{"formula": "Co6Cu", "sg": "R-3m", "case": "+2% equibiaxial strain in (0001)", "xc": "WC", "total magnetic moment per atom [μ_B/atom]": 1.38}
{"formula": "CsFeTe2", "sg": "C2/c", "xc": "MS2", "total magnetic moment per atom [μ_B/atom]": 0.00}
{"formula": "K2Ni2O7Sb2", "sg": "P-3m1", "xc": "PBE+U", "total magnetic moment per atom [μ_B/atom]": 0.00}
{"formula": "La2RuAlO6", "sg": "P4/mmm", "xc": "WC", "total magnetic moment per atom [μ_B/atom]": 0.07}
{"formula": "AgAuCo2", "sg": "P-6m2", "case": "+1.5% axial strain in the [1-100] direction", "xc": "DFT (PBEsol)", "total magnetic moment per atom [μ_B/atom]": 0.91}
{"formula": "Al2CoTi", "sg": "R-3m", "xc": "DFT (PBE)", "total magnetic moment per atom [μ_B/atom]": 0.21}
{"formula": "manganese aluminium boride MAB phase", "xc": "DFT (PBE)", "total magnetic moment per atom [μ_B/atom]": 0.15}
{"formula": "Co3FeNi3Pt", "sg": "Pmm2", "case": "+2.4% axial strain in the [010] direction", "xc": "DFT (PBEsol)", "total magnetic moment per atom [μ_B/atom]": 1.26}
{"formula": "Br10K3ORe2", "sg": "I4/mmm", "case": "-1% axial strain in the [001] direction", "xc": "DFT (PBE)", "total magnetic moment per atom [μ_B/atom]": 0.18}
{"formula": "LaFe4Sb12", "sg": "Im-3", "case": "+1.5% biaxial strain in the (111) plane", "xc": "DFT (PBEsol)", "total magnetic moment per atom [μ_B/atom]": 0.05}
{"formula": "hexagonal BaSe3V", "sg": "P6_3/mmc", "case": "+1.5% equibiaxial strain in (0001)", "xc": "DFT (PBE)", "total magnetic moment per atom [μ_B/atom]": 0.17}
{"formula": "MnPdTe2", "sg": "P-3m1", "case": "-1.5% uniaxial deformation along [0001], cell otherwise fixed", "xc": "DFT (LDA)", "total magnetic moment per atom [μ_B/atom]": 0.86}
{"formula": "NdMo6Te8", "sg": "R-3", "xc": "DFT (PBEsol)", "total magnetic moment per atom [μ_B/atom]": 0.23}
{"formula": "Mo3N6NbZr2", "sg": "P3m1", "xc": "rVV10", "remark": "doubtful", "total magnetic moment per atom [μ_B/atom]": 0.05}
{"formula": "H3MnNa", "sg": "Pm-3m", "case": "+0.75% equibiaxial strain in (111)", "xc": "hybrid DFT (HSE06)", "remark": "not the ground state", "total magnetic moment per atom [μ_B/atom]": 0.00}
{"formula": "CuMgO4V", "sg": "Cmcm", "xc": "DFT (r2SCAN)", "total magnetic moment per atom [μ_B/atom]": 0.00}
{"formula": "cubic SrRuO3", "sg": "Pm-3m", "case": "at 12 GPa", "experimental value": "SrRuO3 (orthorhombic) at ambient pressure: saturation moment per atom = 0.28 μB (low temperature)", "xc": "hybrid DFT (HSE06)", "remark": "not the ground state", "total magnetic moment per atom [μ_B/atom]": 0.40}
{"formula": "B2Ba2MnO6", "sg": "R-3m", "xc": "PBE+U", "total magnetic moment per atom [μ_B/atom]": 0.00}
{"formula": "Hf2O8VW", "sg": "Cmmm", "xc": "r²SCAN+rVV10", "total magnetic moment per atom [μ_B/atom]": 0.25}
{"formula": "LiNa2NiO3", "sg": "P4_2/mnm", "xc": "DFT (r2SCAN)", "total magnetic moment per atom [μ_B/atom]": 0.00}
{"formula": "AsBaCo2O8P", "sg": "R3", "case": "-1% equibiaxial strain in (0001)", "xc": "DFT (PBE)", "total magnetic moment per atom [μ_B/atom]": 0.46}
{"formula": "Fe2Co2Pd3Ni", "sg": "P2/m", "case": "+1.6% biaxial strain in the (001) plane", "xc": "DFT (r2SCAN)", "total magnetic moment per atom [μ_B/atom]": 1.51}
{"formula": "AgCo2Cu3Sn2", "sg": "Amm2", "xc": "DFT (LDA)", "total magnetic moment per atom [μ_B/atom]": 0.09}
{"formula": "CoGe2Pd3", "sg": "Amm2", "xc": "DFT (r2SCAN)", "total magnetic moment per atom [μ_B/atom]": 0.35}